First-principles data

Q: What does r²SCAN+rVV10 give for a surface Ru atom (bonded to 9 Ru, and to F of the adsorbate; 1.2 Å below the adsorbate-free surface's top heavy atom; one of 2 alike) beside intact adsorbed SF4 on (2×2)-O/Ru(0001) (0.25 ML, hcp hollow) (coverage 0.99 per nm²) (remark: at best metastable, as a reacted form is lower; a bond of the surface opens)?
A: The d_min(Ru–Ru) is 2.56 angstrom, the maximum Ru–Ru bond length is 2.72 angstrom and the substrate–adsorbate bond distance d(Ru–F) is 2.30 angstrom.